Within GGA-PBEsol, diffusion of the pair of substitutional As and a vacancy on Si sites along the Σ3 (112)[1-10] symmetric tilt grain boundary in diamond-cubic Si (charge 0) (remark: not checked against measurements) is found to have an E_seg vs. the same defect in bulk Si (negative = bound) of -0.66 eV.